Computed values

Formula, Symmetry, Case, Method, Formation energy [eV/atom]
In2TeSe, "P-6m2, hexagonal", -, HSEsol, -0.51
Na3B7O12, "P-1, triclinic", -, DFT (r2SCAN), -2.55
Rb3BiO3, "P213, cubic", -, hybrid DFT (HSE06), -1.29
Sn2OF5, "C2/m, monoclinic", -, DFT (r2SCAN), -2.49
Ho2SeS2, "Immm, orthorhombic", -, hybrid DFT (HSE06), -2.26
BaAu3Bi3, "P63/m, hexagonal", -, DFT (r2SCAN), -0.39
MgCdSe2, P-4m2, -, r2SCAN+rVV10, -1.09
Ru8Ir, I4/mmm, -, DFT (r2SCAN), 0.44
ZrTiAs2, "P-3m1, trigonal", -, DFT (r2SCAN), -1.16
Fe2Pt, "I41/amd, tetragonal", -, DFT (r2SCAN), -0.22
barium bromide iodide, "Pnma, orthorhombic", -, r2SCAN+rVV10, -2.37
ZnGa3ON3, "P1, triclinic", -, DFT (r2SCAN), -0.87
chalcopyrite BeSiAs2, I-42d, -, r2SCAN+rVV10, -0.29
Nb5GaB2, "I4/mcm, tetragonal", -, DFT (r2SCAN), -0.57
LaLuAl4, "R-3m, rhombohedral", -, r2SCAN+rVV10, -0.53
KTbCdTe3, "Cmcm, orthorhombic", -, r2SCAN+rVV10, -1.26
TmTaB4, "Pbam, orthorhombic", -, DFT (r2SCAN), -0.72
BiAl(BO3)2, R-3, -, DFT (r2SCAN), -2.48
LiMgAg3, "P21/m, monoclinic", -, DFT (r2SCAN), -0.16
RbNa2Ca2Nb5O16, "P4/mmm, tetragonal", -, hybrid DFT (HSE06), -2.74
TiCu4Si3, P4/mmm, -, DFT (r2SCAN), -0.15
NaErMo2O8, "I-4, tetragonal", -, r2SCANh, -2.62
Nb3As, "P42/n, tetragonal", -, DFT (r2SCAN), -0.51
MgZn4Te5, "I-4, tetragonal", -, HSEsol, -0.66
Ca5Sn2As6, "Pbam, orthorhombic", -, hybrid DFT (HSE06), -0.96
V2Mn3Al, "Cmmm, orthorhombic", -, DFT (r2SCAN), -0.31
Ca10As4O3, I4/mmm, -, r2SCAN+rVV10, -1.89
Ruddlesden-Popper Ba3Zr2S7, "I4/mmm, tetragonal", -, r2SCAN+rVV10, -2.21
SrSn3Te4, "Pm, monoclinic", -, r2SCAN+rVV10, -0.68
M-holmium orthotantalate, -, -, DFT (r2SCAN), -3.59
anti-Ruddlesden–Popper Ca4As2O, I4/mmm, no spin, DFT (r2SCAN), -1.95
Cu2GaAlS4, "I-4, tetragonal", -, hybrid DFT (HSE06), -0.86